Crystal & System & Functional & Remark & Arrhenius activation energy of the reaction from the adsorbed state at 250 °C [eV] & log10 of the surface reaction rate constant relative to the adsorbed state, k in s⁻¹, T = 250 °C & log10 of the back-reaction rate constant in s⁻¹ at 250 °C & Arrhenius desorption energy E$_{des}$ of the gaseous product, T = 250 °C [eV] & log10 of the desorption rate constant of the gaseous product in s⁻¹ at 250 °C & log10 of the reactive sticking coefficient at 250 °C \\
\hline
methylated a-SiO$_2$ representing SiOCH, with surface densities of 2.8 nm⁻² for Si-CH$_3$ and 1.4 nm⁻² for OH & reaction O-H* + AlEt3 → O-AlEt2* + C2H6 (AlEt3 = triethylaluminium) at a full inhibitor layer of (dimethylamino)trimethylsilane (bound by SiMe3(NMe2) + H* → SiC3H9* + C2H7N; 0.7 per nm²), surface cell area 1.45 nm², p = 10 Pa & transition-state theory on HSE06-D3(BJ)//r²SCAN+rVV10 & not checked against measurements; one patch of a glass that a learned potential made; the slab may have a lower form; with estimated vibrations & 1.31 & 0.5 & -8.8 & 0.27 & 12.3 & -11.6 \\